Calculated properties

Compound, Theory, Remark, "ΔE_seg (reference: same defect in bulk RuAl, negative = segregation favored) [eV]"
diffusion of the Al self-interstitial along the Σ5 (210)[001] symmetric tilt grain boundary in CsCl-type RuAl, RPBE, "not checked against measurements; the defect's lowest form includes an antisite, and might come apart", -3.43